Simulation summary

MoOCl4* + B* → MoOCl3* + BCl* on Mo(321) was studied in r2SCAN+rVV10//rev-vdW-DF2 (remark: the same calculation in rev-vdW-DF2 missed its lab check; a much lower path may exist; only an estimate, as no saddle converged; further bonds break past the saddle), where its E_a relative to separately adsorbed reactants equals 1.82 eV.
Within rev-vdW-DF2, CH2CCHCH* + O* → CHCHCCH* + OH* on Rh(111) (remark: this method missed its lab check) is found to have an E_a relative to separately adsorbed reactants of 1.44 eV.
the surface reaction HF* + O* → OH* + F* on the Ru(0001) surface was studied in r2SCAN+rVV10//rev-vdW-DF2 (remark: the same calculation in rev-vdW-DF2 missed its lab check), where its E_a relative to separately adsorbed reactants equals 0.14 eV.
H transfer from adsorbed N₂H₄ to adsorbed acac, giving Hacac* + NH₂NH*, on Ir(211) (Hacac: acetylacetone (enol), acac: acetylacetonate) was studied in rev-vdW-DF2 (remark: this method missed its lab check), where its E_a relative to separately adsorbed reactants equals 1.10 eV.